{"formula": "gaseous Zr(NCO)4", "case": "name: tetrakis(isocyanato)zirconium", "xc": "binary-encounter-Bethe (BEB) theory on G0W0 levels//ωB97X-D3(BJ)", "remark": "not checked against measurements", "total cross section for ionization by electron impact at 12 eV [Å²]": 0.171, "total cross section for ionization by electron impact at 15 eV [Å²]": 1.78, "total cross section for ionization by electron impact at 20 eV [Å²]": 5.68, "total cross section for ionization by electron impact at 30 eV [Å²]": 12.5, "total cross section for ionization by electron impact at 50 eV [Å²]": 19.1, "total cross section for ionization by electron impact at 70 eV [Å²]": 21.4}